Simulation summary

Compound & Symmetry & Case & Theory & Lowest zone-center optical phonon frequency (negative if imaginary) [cm-1] \\
\hline
MgTa2S6 & C2/m & - & MACE-MPA-0 (machine-learned potential) & -29.41 \\
2H-YCuO2 & P63/mmc & at 5 GPa & PBEsol & 28.16 \\